r²SCAN with HSE06 band edges predicts that P on S's site in KAuS5 (space group Ibam) (site 16k at 0.21 0.18 0.11) has an ε(1+/0) − Ev of 0.83 eV, an Ec − ε(1+/0) of 1.79 eV, an ε(0/1−) − Ev of 1.56 eV and an Ec − ε(0/1−) of 1.06 eV.

r²SCAN+rVV10 with HSE06 band edges gives Hg_Mg in Mg3HgSe4 (space group #31) (site 2a at 0 0.17 0, in the growth that favours it most) a formation energy for EF in the middle of the band gap of 0.11 eV.

HSE06 predicts that a statistically disordered mixed crystal of GaSe0.75S0.25 (space group #194) has a theoretical band gap with SOC of 2.04 eV, a theoretical smallest direct gap of 2.10 eV and a theoretical bandgap bowing coefficient b of -0.04 eV.

HSE06 gives the (Al_Si + V_N) complex in Si2N2O (space group #36) (remark: Al_Si–v_N can rearrange into a lower defect; v_N can rearrange into a lower defect) a complex binding energy (Al_Si (q = -1) + V_N (q = +1) → (Al_Si-V_N) (q = 0), positive = bound) of 1.74 eV and a complex binding energy (Al_Si (q = -1) + V_N (q = -1) → (Al_Si-V_N) (q = -2), positive = bound) of -0.57 eV.